Formula	Space group	System	Functional	Remark	Result
amorphous In2O3	-	O atom (bonded to 3 In; 3.85 Å from the defect) at interstitial H (charge +1; as a hydroxyl; nearest metals In at 2.5 Å, In at 2.6 Å, In at 2.7 Å, In at 2.8 Å and In at 3.0 Å)	DFT (r2SCAN)	not checked against measurements; a learned potential made the glass; without the cell's charged background, about 0.2 eV higher per unit of positive charge; with the core hole its sign may differ	initial-state O 1s binding energy relative to the average for oxygen in the defect-free film -0.24 eV; initial-state chemical shift of the O 1s XPS binding energy from the same atom's defect-free value 0.01 eV
one W adatom on freestanding perfect h-BN monolayer with the in-plane lattice expanded by 4% biaxially	-	at the site where it adsorbs	r²SCAN+rVV10	-	Bader charge on the W atom 0.13 e; Hirshfeld moment on W 5.43 μB; total magnetization 6 μB; minimum W–N distance 2.58 angstrom; minimum W–B distance 2.73 angstrom
the gas-phase dissociative ionization e⁻ + IrCl3Br → IrCl3 + Br⁺ + 2 e⁻	-	-	B2GP-PLYP-D3(BJ)//ωB97X-D3(BJ)	not checked against measurements; includes a large, rough spin-orbit shift; a ground state's spin is unsure	0 K thermochemical limit for the reaction 13.50 eV
NF3 adsorbed on β-Si3N4(0001) with 6.0 F and 6.0 NH per nm²	-	coverage 0.67 per nm², intact	r²SCAN+rVV10	-	smallest interatomic distance between non-bonded adsorbate F and surface H atoms 2.44 angstrom; maximum change in F–N bond length upon adsorption -0.002 angstrom
H + AlH(CH3)2 → H2 + Al(CH3)2 (abstraction, gas phase)	-	-	ωB97M-V//ωB97X-D3(BJ)	this method missed its lab check on activation energies	enthalpy of activation at 298 K (doublet pathway, from separated reactants) -36.5 kJ mol⁻¹
clean 2×1-reconstructed Si(001) surface containing rebonded SB steps	-	reaction AsH2C(CH3)3(g) → AsHC(CH3)3* + H* (dissociative adsorption) at two neighbouring rebonded atoms at a step's foot (bare Si and bare Si), in-plane supercell area 4.73 nm²	RPBE//r²SCAN+rVV10	r2SCAN+rVV10 missed its lab check on barriers; other bonds change too; the steps were kept buckled, though a level form with spins is lower in some methods	Ea (relative to the adsorbed state) 0.07 eV
amorphous 1:4:1 indium-gallium-zinc oxide	-	Ga atom (bonded to 5 O; to 6 O without the defect; 2.25 Å from the defect) at an O vacancy holding one H (charge -1; as H on metal; the missing O was bonded to 3 Ga; nearest metals Ga at 1.8 Å, Ga at 2.0 Å, Ga at 2.3 Å, In at 2.8 Å and Ga at 2.9 Å)	HSE06 on r²SCAN geometries	such values missed their lab check; a learned potential made the glass; metals trap two of the electrons, and in HSE06 such forms are almost never as stable as charge +1; includes a lasting rearrangement of the glass	⁷¹Ga quadrupolar coupling constant C_Q -16.3 MHz
stepwise complex formation [SiF5(H2O)]⁻ + F⁻ ⇌ [SiF6]²⁻ + H2O in water	-	-	DLPNO-CCSD(T)/CBS//B3LYP-D4 plus ωB97M-V/SMD solvation with no outer waters	the same calculation in ωB97M-V/SMD missed its lab check; the method's mean absolute error on like measurements is 9.5 log units	log10 of the association constant at 25 °C 16.4
aluminum antimonide (AlSb)	-	Co in an interstitial position (Co_i), μi = μi(pure element) for every species	hybrid DFT (HSE06)	a lower state may be missing; a hybrid suits this metal reservoir poorly; not checked against measurements	formation energy with the Fermi level at midgap 0.95 eV; defect charge state q (EF at midgap) 1 e; defect formation energy of the +1 charge state for EF at the valence band edge 0.07 eV; defect formation energy of the 0 charge state for EF at the valence band edge 1.36 eV
amorphous In-Zn oxide (In:Zn = 1:1)	-	In atom (bonded to 5 O at 2.09 to 2.16 Å), defect-free, quenched sample 3	HSE06 on r²SCAN geometries	such values missed their lab check, which had only other elements; a learned potential made the glass	¹¹⁵In nuclear quadrupole coupling constant (C_Q) 303 MHz
2H-MoSe2	P63/mmc	Al on Mo's site	r²SCAN+rVV10	-	nearest-neighbour Al–Se distance, charge state -3 2.51 angstrom; aluminum displacement from the lattice site in the -3 charge state 0.02 angstrom
4H-silicon carbide	-	Ta atom occupying a Si lattice site (TaSi), 4H polytype, quasicubic silicon site, +1 charge state, without phonon-electron scattering, orientational average	r²SCAN + T-matrix and Boltzmann transport	this method missed its lab check on dopants that give free carriers; the defect's scattering is probably a little low	lattice contribution to the thermal conductivity at 300 K with 1 × 10¹⁷ defects per cm³ 421 W/m-K; phonon heat conductivity for 1 × 10¹⁸ defects per cubic centimetre at 300 K 382 W/m-K; phonon thermal conductivity at 300 K and a defect density of 1 × 10¹⁹ cm⁻³ 283 W/m-K; lattice thermal conductivity κL (300 K, 1e20 defects/cm³) 133 W/m-K
gaseous InCl3(AsH3)	-	name: (arsine)trichloroindium	binary-encounter-Bethe (BEB) theory on Hartree-Fock orbitals with an ωB97M-V threshold	not checked against measurements	total electron ionization (EI) cross-section maximum 17.2 Å²; electron energy at the ionization cross section maximum 70 eV
rock salt ZnO with Cd on 16.7% of the cation sites	-	stress-free, one quasi-random Zn40Cd8O48 cell	r²SCAN+rVV10	the same calculation in HSE06 missed its lab check	calculated energy gap (counting any defect levels) 1.01 eV
WOCl2* → WOCl* + Cl* on W(110)	-	-	r²SCAN+rVV10//rev-vdW-DF2	the same calculation in rev-vdW-DF2 missed its lab check	activation energy from the adsorbed reactant 0.25 eV
bare Mo(110) versus methylated amorphous SiO2 (a model of SiOCH), with 2.8 Si-CH3 and 1.4 OH per nm²	-	initial uptake of bis(ethylcyclopentadienyl)ruthenium after the inhibitor ethanol (100 Pa; a layer with a one-molecule gap in each cell wherever it stays), gas-phase precursor at a pressure of 10 Pa	transition-state theory on rev-vdW-DF2//r²SCAN+rVV10 (no better than guessing on published processes)	this method missed its lab check on sticking probabilities; first steps on ideal surfaces, not a film's selectivity; one patch of a glass that a learned potential made; the slab may have a lower form; this approach missed its lab check on selectivity; uptake on Mo(110) is rough; uptake on SiOCH is rough	log10 of the uptake rate ratio of Mo(110) to SiOCH at 250 °C 8.6; log10 of the uptake rate ratio of Mo(110) to SiOCH at 350 °C 6.5
α-quartz GeO2	P3121	vacancy of Ge, charge -2, atom: O with 1 O at 1.48 Å and 1 Ge at 1.82 Å, part of the defect	r²SCAN ΔSCF	such values missed their lab check	O 1s BE shift due to initial-state effects, relative to the perfect lattice 0.44 eV
a-HfO2 (6.7 OH/nm²)	-	benzaldehyde adsorbed, 1.19 nm² surface unit cell, gas-phase pressure of 10 Pa	transition-state theory on optB88-vdW//r²SCAN+rVV10	not checked against measurements; one patch of a glass that a learned potential made	log10(equilibrium coverage) of the molecularly adsorbed species at 250 °C, as a fraction of sites and with reactions neglected -1.4
initially unpassivated copper (111) surface with bromine adsorbed to an areal density of 9.1 atoms/nm²	-	removal of one surface atom as CuBr2(g), 0.66 nm² slab cell	r²SCAN+rVV10	not checked against measurements; a rebuilt layer, which a real surface needn't reach; an upper bound	energy of removal at the most favourable site found, using surface ligands where any are needed 1.23 eV
gas-phase reaction Ir(acac)(chd) → Ir(chd) + acac	-	acac: acetylacetonato, chd: 1,3-cyclohexadiene	a collision-limit estimate on CCSD(T)//PBE0-D3(BJ)	not checked against measurements	upper-bound log10 k(p→∞) at 200 °C, with k in s⁻¹ -33.3; upper-bound log10 k(p→∞) at 300 °C, with k in s⁻¹ -23.7; upper-bound log10 k(p→∞) at 400 °C, with k in s⁻¹ -17.0
O2* on Ir(211)	-	-	rev-vdW-DF2	this method missed its lab check on binding energies	adsorption free energy in the harmonic approximation at 200 °C and 10 Pa -1.35 eV; adsorption free energy in the harmonic approximation at 300 °C and 10 Pa -1.11 eV; adsorption free energy in the harmonic approximation at 400 °C and 10 Pa -0.86 eV
inverse spinel zinc orthostannate	P4_122	Ge atom occupying a Zn lattice site (GeZn), lattice site of multiplicity 4 and Wyckoff letter a, bonded to 6 O, bond lengths averaging 2.13 Å	hybrid DFT (HSE06)	a further charge may be stable; a lower state may be missing	highest thermodynamically stable charge state 2 e; lowest charge state that is stable 0.00 e
the reaction Ta(N(CH3)2)* + H* → Ta* + HN(CH3)2* on Al-terminated Al3Ta(110)	-	-	RPBE//rev-vdW-DF2	the saddle is only one stage's, and another may be higher; DFT didn't follow the whole path	reaction barrier referenced to the separately adsorbed reactants 1.27 eV
Al-substituted polar orthorhombic Hf0.5Zr0.5O2 with Al on 12.5% of cation sites and 3.12% of the O sites vacant to compensate it	-	(111) film, 0% epitaxial strain, one Hf14Zr14Al4O62 SQS supercell	r²SCAN+rVV10	the polar phase is strongly distorted; a more distorted form of the stress-free polar phase is lower	average Z*_Born(Al) 3.32 e; average Z*_Born(Hf) 5.15 e; average Z*_Born(Zr) 5.24 e; average Z*_Born(O) -2.56 e